According to LDA, NiSi [Fm-3m, no. 225] has a density of states within about 0.2 eV of the Fermi level of 0.566 states/eV per atom and a mean Fermi velocity of 8.171 10⁵ m/s.